First-principles data

Ca2Mg4AsBi3 (#8)
functional: PBE
unit-cell edge length a: 17.19 angstrom
b-axis length: 4.686 angstrom
c lattice constant: 8.116 angstrom
calculated density: 5.056 g/cm3
⟨dNN⟩: 2.902 angstrom
∠(a, c) of the conventional cell: 118.0 degrees

Co2Al13Cd (#38)
functional: PBE
unit-cell edge length a: 8.550 angstrom
b-axis length: 5.282 angstrom
c lattice constant: 11.73 angstrom
calculated density: 3.643 g/cm3
⟨dNN⟩: 2.543 angstrom
shortest center-to-vertex distance in the Co coordination polyhedron: 2.428 angstrom

In4GaP3As2 (#160), (0001) biaxial strain, ε = +1.2%
functional: PBEsol
unit-cell edge length a: 4.205 angstrom
c lattice constant: 50.68 angstrom
calculated density: 4.954 g/cm3
⟨dNN⟩: 2.531 angstrom
shortest center-to-vertex distance in the As coordination polyhedron: 2.450 angstrom
longest As–X distance (X = first-shell neighbor): 2.628 angstrom

Pb2SnSe3 (P-3m1), at 2 GPa
functional: PBE
unit-cell edge length a: 4.303 angstrom
c lattice constant: 10.55 angstrom
calculated density: 7.560 g/cm3
⟨dNN⟩: 3.032 angstrom
shortest center-to-vertex distance in the Pb coordination polyhedron: 3.062 angstrom
longest Pb–X distance (X = first-shell neighbor): 3.067 angstrom

monoclinic NaOH (P21/m)
functional: PBE
unit-cell edge length a: 3.436 angstrom
b-axis length: 3.421 angstrom
calculated density: 1.972 g/cm3
∠(a, c) of the conventional cell: 106.5 degrees
shortest center-to-vertex distance in the Na coordination polyhedron: 2.332 angstrom
longest Na–X distance (X = first-shell neighbor): 2.450 angstrom
lab value: NaOH (Cmcm): density 2.03 g/cm³

TaW2MoSe8 (#156), (0001) biaxial strain, ε = -3.6%
functional: PBE+D3(BJ)
unit-cell edge length a: 3.198 angstrom
c lattice constant: 25.79 angstrom
calculated density: 9.281 g/cm3
⟨dNN⟩: 2.529 angstrom
shortest center-to-vertex distance in the Se coordination polyhedron: 2.513 angstrom
longest Se–X distance (X = first-shell neighbor): 2.558 angstrom

rocksalt LaS, pressure: 2 GPa
functional: PBE
unit-cell edge length a: 5.836 angstrom
calculated density: 5.713 g/cm3
⟨dNN⟩: 2.918 angstrom
shortest center-to-vertex distance in the S coordination polyhedron: 2.918 angstrom
longest S–X distance (X = first-shell neighbor): 2.918 angstrom
ΔV/V0: -2.314 %
lab value: LaS (cubic, Fm-3m) at ambient pressure: density 5.61 g/cm³ (298 K); LaS (rocksalt, Fm-3m) at ambient pressure: a = 5.857 Å (powder XRD)

TiS2 (#164), (0001) biaxial strain, ε = +0.5%
functional: PBE+D3(BJ)
unit-cell edge length a: 3.374 angstrom
c lattice constant: 5.500 angstrom
calculated density: 3.430 g/cm3
⟨dNN⟩: 2.412 angstrom
shortest center-to-vertex distance in the S coordination polyhedron: 2.412 angstrom
longest S–X distance (X = first-shell neighbor): 2.412 angstrom
lab value: unstrained TiS2 (CdI2 type, P-3m1): a = 3.412 Å; unstrained TiS2 (P-3m1): density 3.22 g/cm³ (293 K)

SnSiC2 (#115)
functional: PBE
unit-cell edge length a: 3.327 angstrom
c lattice constant: 4.762 angstrom
calculated density: 5.382 g/cm3
⟨dNN⟩: 1.996 angstrom

PbFe2SnO6 (R3), -2.4% uniaxial strain along [0001]
functional: PBEsol
unit-cell edge length a: 5.417 angstrom
c lattice constant: 13.76 angstrom
calculated density: 7.602 g/cm3
⟨dNN⟩: 2.004 angstrom
shortest center-to-vertex distance in the Pb coordination polyhedron: 2.408 angstrom
longest Pb–X distance (X = first-shell neighbor): 2.581 angstrom

La2CoAlO6 (#123)
functional: PBE
unit-cell edge length a: 5.396 angstrom
c lattice constant: 3.823 angstrom
calculated density: 6.858 g/cm3
⟨dNN⟩: 2.063 angstrom
shortest center-to-vertex distance in the Al coordination polyhedron: 1.900 angstrom
longest Al–X distance (X = first-shell neighbor): 1.912 angstrom

In2Ga5As7 (#1), (100) biaxial strain, ε = +1.2%
functional: r2SCAN
unit-cell edge length a: 4.144 angstrom
b-axis length: 9.114 angstrom
c lattice constant: 10.15 angstrom
calculated density: 5.294 g/cm3
⟨dNN⟩: 2.486 angstrom
shortest center-to-vertex distance in the As coordination polyhedron: 2.443 angstrom

Mg2ZnO3 (#164), (0001) biaxial strain, ε = +2%
functional: PBEsol
unit-cell edge length a: 3.057 angstrom
c lattice constant: 7.231 angstrom
calculated density: 4.598 g/cm3
⟨dNN⟩: 2.128 angstrom
shortest center-to-vertex distance in the Mg coordination polyhedron: 2.119 angstrom
longest Mg–X distance (X = first-shell neighbor): 2.137 angstrom

trirutile MgTa2O6
functional: PBEsol
unit-cell edge length a: 4.728 angstrom
c lattice constant: 9.181 angstrom
calculated density: 7.802 g/cm3
⟨dNN⟩: 1.991 angstrom
lab value: a = 4.713, c = 9.187 Å (trirutile)

TiZr2TaSi4 (#47)
functional: PBEsol
unit-cell edge length a: 3.716 angstrom
b-axis length: 4.562 angstrom
c lattice constant: 7.598 angstrom
calculated density: 6.749 g/cm3
⟨dNN⟩: 2.624 angstrom

Bi2O3 (#164)
functional: PBE
unit-cell edge length a: 3.887 angstrom
c lattice constant: 6.040 angstrom
calculated density: 9.792 g/cm3
⟨dNN⟩: 2.407 angstrom
shortest center-to-vertex distance in the Bi coordination polyhedron: 2.337 angstrom
longest Bi–X distance (X = first-shell neighbor): 2.366 angstrom
lab value: Bi2O3 (α, P21/c): density 9.4 g/cm³ (X-ray density)

InS (#187)
functional: PBE+D3(BJ)
unit-cell edge length a: 3.871 angstrom
c lattice constant: 16.00 angstrom
calculated density: 4.699 g/cm3
⟨dNN⟩: 2.528 angstrom
shortest center-to-vertex distance in the In coordination polyhedron: 2.528 angstrom
longest In–X distance (X = first-shell neighbor): 2.785 angstrom
lab value: InS (Pnnm): density 5.18 g/cm³

CaCo2SnO6 (#155)
functional: PBEsol
unit-cell edge length a: 5.263 angstrom
c lattice constant: 12.25 angstrom
calculated density: 6.317 g/cm3
⟨dNN⟩: 1.940 angstrom
shortest center-to-vertex distance in the Sn coordination polyhedron: 2.071 angstrom
longest Sn–X distance (X = first-shell neighbor): 2.071 angstrom

Hf6ZrN7 (#12), (001) biaxial strain, ε = +1.6%
functional: r2SCAN
unit-cell edge length a: 10.79 angstrom
b-axis length: 3.241 angstrom
c lattice constant: 9.518 angstrom
calculated density: 12.65 g/cm3
⟨dNN⟩: 2.246 angstrom
shortest center-to-vertex distance in the Hf coordination polyhedron: 2.220 angstrom

MgGeNP (#156), uniaxially strained by -1% along [11-20]
functional: PBEsol
unit-cell edge length a: 3.556 angstrom
c lattice constant: 6.114 angstrom
calculated density: 3.543 g/cm3
⟨dNN⟩: 2.014 angstrom
shortest center-to-vertex distance in the P coordination polyhedron: 2.327 angstrom
longest P–X distance (X = first-shell neighbor): 2.334 angstrom

ZrReSe4 (P-6m2), +0.8% uniaxial strain along [11-20]
functional: PBE+D3(BJ)
unit-cell edge length a: 3.490 angstrom
c lattice constant: 12.35 angstrom
calculated density: 7.510 g/cm3
⟨dNN⟩: 2.599 angstrom
shortest center-to-vertex distance in the Se coordination polyhedron: 2.535 angstrom
longest Se–X distance (X = first-shell neighbor): 2.665 angstrom

GeSc2TiO6 (#146), (0001) biaxial strain, ε = +1%
functional: LDA
unit-cell edge length a: 5.289 angstrom
c lattice constant: 14.15 angstrom
calculated density: 4.454 g/cm3
⟨dNN⟩: 1.989 angstrom
shortest center-to-vertex distance in the O coordination polyhedron: 1.881 angstrom
longest O–X distance (X = first-shell neighbor): 2.160 angstrom

Ga3AlO6 (#8), uniaxially strained by +0.75% along [001]
functional: PBE
unit-cell edge length a: 12.26 angstrom
b-axis length: 3.040 angstrom
c lattice constant: 5.882 angstrom
calculated density: 5.189 g/cm3
⟨dNN⟩: 1.879 angstrom
shortest center-to-vertex distance in the O coordination polyhedron: 1.857 angstrom

Sn3SiGe4 (#156), uniaxially strained by +2% along [0001]
functional: PBE
unit-cell edge length a: 4.238 angstrom
c lattice constant: 14.48 angstrom
calculated density: 4.973 g/cm3
⟨dNN⟩: 2.600 angstrom
shortest center-to-vertex distance in the Sn coordination polyhedron: 2.645 angstrom
longest Sn–X distance (X = first-shell neighbor): 2.785 angstrom